At the HSE06 at r²SCAN's lattice level, Al on Zn's site in zinc-blende ZnSe [F-43m] (charge +1, Td symmetry) shows an average distance between the defect Al and its 4 neighbouring Se atoms in a supercell of 64 lattice sites sampled at a single k-point of 2.404 Å.